Calculated properties

When a C atom (in C3H6O; bonded to O and 2 C, and to C of the surface) of reacted acetone (turned into C4H9O (with CH3 from the slab, on Si)) on a-SiO$_{2}$ terminated by OSi(CH3)3 (2.1 nm⁻²) and OH (2.1 nm⁻²) (coverage 0.69 × 10¹⁴ cm⁻²) is calculated with r²SCAN ΔSCF on r²SCAN+rVV10 geometries (remark: its lab check passed, but had no case like this; one small patch, and a learned potential made the glass; the surface is metastable, as it has a lower form; other products may be lower), the C 1s core ionization energy (relative to the vacuum level of the surface with no adsorbate, calibrated using one experimental peak) is 291.43 eV.
When a C atom (bonded to O, and to O and Hf of the surface) of intact adsorbed CO on bare monoclinic HfO2(001) (coverage 0.95 per nm²) is calculated with HSE06 ΔSCF on r²SCAN+rVV10 geometries (remark: its lab check passed, but had no case like this; the surface is metastable, as it has a lower form; a bond of the surface opens; less sure, as electrons probably drifted into a level that the hole pulls down), the C 1s core ionization energy (relative to the vacuum level of the surface with no adsorbate, calibrated using one experimental peak) is 293.49 eV.